Simulation summary

r2SCAN gives the tetragonal FeGa(110) surface in P4/mmm, no. 123 a γ_surf of 1.1 J m-2.
r2SCAN predicts that the (11-2) surface of HgGe(PO4)2 in C2/m has a γ_surf of 0.7 J m-2.
Boltzmann equation in r²SCAN+rVV10 predicts that tetragonal Ag2MgSiTe4 in I-42m, no. 121 has an off-diagonal share of the phonon thermal conductivity at 300 K (r2SCAN including dispersion interactions) of 9.98 %, a max-to-min anisotropy ratio of the phonon thermal conductivity at 300 K from r²SCAN BTE calculations of 1.50, a smallest eigenvalue of the κL tensor at 300 K (r2SCAN-BTE) of 0.72 W/(m·K), an average frequency-normalised phonon broadening at 300 K from r2SCAN including dispersion interactions of 4.3 % and an average lattice thermal conductivity at 300 K from the Boltzmann transport equation with r2SCAN of 0.97 W/(m·K).
strained cells' levels (r²SCAN, without spin-orbit coupling) predicts that tetragonal Zn4Se3S in I-42m, no. 121 (temperature: 600, bands: hse06, carriers: holes, doping: 19) has a valence-band deformation potential of 2.2 eV.
r²SCAN+rVV10 gives orthorhombic BaAsF in Cmcm, no. 63 an E_form of -2.6 eV atom⁻¹.
DD-RSH-CAM with spin-orbit coupling gives Cu2SiSe3 in Cc a theoretical VBM–CBM gap of 1.8 eV.
r²SCAN+rVV10 predicts that rhombohedral InSnTe in R-3m, no. 166 has an elastic shear modulus of 15 GPa and a Young's modulus E of 38 GPa.
r2SCAN gives Mn2VGa in Fm-3m an E_form of -0.3 eV atom⁻¹.
Ziman's formula (on r²SCAN's electron-phonon coupling, with PBEsol's spin-orbit correction) predicts that Hf2Mo2C3 in R-3m (spin-orbit: if heavy) has a r2SCAN phonon-limited temperature coefficient of resistivity α at 300 K with any correction for spin-orbit coupling of 0.422 % per K.
r2SCAN gives L21 Rh2CuSn a compression modulus of 200 GPa.
r²SCAN+rVV10 gives Pt2InSb in P-6m2 a ρ of 12.92 g cm⁻³, an E_hull (compound itself excluded from the hull) of -2 meV per atom, a crystal binding energy relative to isolated atoms of 4.98 eV atom⁻¹ and an electronic density of states at the Fermi level N(EF) of 0.36 per eV per atom.
r2SCAN predicts that monoclinic LiCa3Zr3TaO12 in P2_1, no. 4 has an E_form of -3.4 eV atom⁻¹.
r²SCAN+rVV10 gives rhombohedral Cd3In2S6 in R3, no. 146 a largest longitudinal-mode acousto-optic figure of merit of 20.22 10⁻¹⁵ s³/kg, a largest Brillouin scattering figure of merit n⁷p²/ρv of 559 10⁻⁹ m² s/kg, a dn_avg/dP of 15.79 10⁻³ per GPa and a highest photoelastic stress coefficient of 31.22 per TPa.
r2SCAN predicts that the tetragonal Th2Tl(101) surface in I4/mcm, no. 140 has a γ_surf of 1.1 J m-2.
r2SCAN predicts that rhombohedral Zr4AsTe5 in R-3m, no. 166 has a compression modulus of 28 GPa.
HSE06 predicts that AgAlSeS in I212121 has an atomic volume of 23 Å³/atom.
Boltzmann equation in PET-MAD, on a structure that the potential relaxed and DFT didn't predicts that BaAg2Te2 in Pnma (temperature: 300) has an orientationally averaged κph at T = 300 K from the BTE with MLIP force constants of 0.421 W/(m·K), a κph at 300 K along the most thermally conductive direction, from the BTE using a machine learning potential (MLP) of 0.53 W/(m·K), a lowest principal lattice thermal conductivity (LTC) at 300 K from a phonon BTE calculation with a machine learning potential (MLP) of 0.36 W/(m·K), a MLIP-based Boltzmann-transport lattice thermal conductivity anisotropy (highest/lowest direction) at 300 K of 1.45, an average lattice thermal conductivity without isotope scattering at 300 K from the Boltzmann transport equation with a machine-learned interatomic potential of 0.42 W/(m·K) and a mean relative phonon linewidth at 300 K (BTE, machine-learning potential) of 7.86 %.
Boltzmann equation in r²SCAN predicts that β-HfB2O5 has a fractional contribution of intermode tunnelling to κph at T = 300 K from the phonon Boltzmann equation in r2SCAN of 3.54 %, a max-to-min anisotropy ratio of the phonon thermal conductivity at 300 K from r²SCAN BTE calculations of 1.29, a smallest eigenvalue of the κL tensor at 300 K (r2SCAN-BTE) of 11.76 W/(m·K), an average relative linewidth ⟨Γ/ω⟩ at 300 K from the r2SCAN phonon Boltzmann equation of 0.88 % and a Tr(κL)/3 (r2SCAN, T = 300 K) of 12.94 W/(m·K).
Measurements on KCrO3F (tetragonal, I41/a) find a refractive index of 1.644 (single crystal, along c). HSE06, on the structure from r²SCAN, of the electrons alone, at long wavelengths gives triclinic KCrO3F (potassium fluorotrioxochromate(VI)) in P1, no. 1 a HSE06 birefringence of 0.077 and an index of refraction calculated with HSE06 of 1.568.
r2SCAN predicts that tetragonal UIr2Ge2 in P4/nmm, no. 129 has an inverse absorption coefficient α⁻¹ at 30.4 nm from time-dependent density functional theory of 18.2 nm, an inverse absorption coefficient α⁻¹ at 58.4 nm from time-dependent density functional theory of 9.2 nm, a reflectance at a wavelength of 30.4 nm from time-dependent density functional theory of 1.07 % and a reflectance at a wavelength of 58.4 nm from time-dependent density functional theory of 11.3 %.
HSE06 gives tetragonal Ag2GaBSe4 in I-4, no. 82 (remark: without LO-TO splitting) a highest-frequency Γ mode without LO–TO splitting of 562 cm⁻¹.
r2SCAN gives rhombohedral Pd3Ge4 in R-3m, no. 166 an E_form of -0.2 eV atom⁻¹.
r2SCAN gives monoclinic Fe2Pd5 in C2/c, no. 15 a ρ of 10.61 g cm⁻³, an E_hull (compound itself excluded from the hull) of 32 meV per atom, a crystal binding energy relative to isolated atoms of 4.39 eV atom⁻¹ and an electronic density of states at the Fermi level N(EF) of 0.62 per eV per atom.
the Bethe-Salpeter equation for an X-ray absorption spectrum (on r²SCAN's bands) gives Si(CN2)2 in Pn-3m a Bethe–Salpeter N 1s photoabsorption cross section at the lowest-energy peak of 4.03 Mb.
Boltzmann equation in r²SCAN predicts that tetragonal Ag2MgGeS4 in I-4, no. 82 has a fractional contribution of intermode tunnelling to κph at T = 300 K from the phonon Boltzmann equation in r2SCAN of 21.96 %, a max-to-min anisotropy ratio of the phonon thermal conductivity at 300 K from r²SCAN BTE calculations of 1.16, a smallest eigenvalue of the κL tensor at 300 K (r2SCAN-BTE) of 0.61 W/(m·K), an average relative linewidth ⟨Γ/ω⟩ at 300 K from the r2SCAN phonon Boltzmann equation of 5.13 % and an average lattice thermal conductivity at 300 K from the Boltzmann transport equation with r2SCAN of 0.68 W/(m·K).
r2SCAN predicts that orthorhombic YAlC in Cmcm, no. 63 (wavelength: 1550, thickness: 10) has a colour coordinate b* of 0.0, a chroma C* of 1, a solar absorptivity of a planar surface of 57 %, a T_vis (daylight, 10 nm thick film) of 33 %, a width of the spectral range with hyperbolic behavior of 0.00 eV and a polarised reflectance contrast ΔR at 1550 nm of 22 points.
r2SCAN gives the tetragonal Sm2TlH2(001) surface in I4/mmm, no. 139 a γ_surf of 1.3 J m-2.
r²SCAN+rVV10 predicts that cubic Hg3BeTe4 in P-43m, no. 215 has an E_form of -0.2 eV atom⁻¹.
r2SCAN predicts that PtAg2 in Immm has a ρ of 13.79 g cm⁻³, an E_hull (compound itself excluded from the hull) of 44 meV per atom, a crystal binding energy relative to isolated atoms of 3.81 eV atom⁻¹ and an electronic density of states at the Fermi level N(EF) of 0.28 per eV per atom.
derived from displacements and Berry phases for the dielectric response (r²SCAN) gives triclinic Zr15VO32 in P1, no. 1 an average frequency of the IR-active modes of 292 cm⁻¹.
r2SCAN gives 211 MAX phase chromium aluminium carbide an atomic volume of 11 Å³/atom.
r²SCAN+rVV10 gives GeSiTe3 in P-31m an E_form of -0.1 eV atom⁻¹.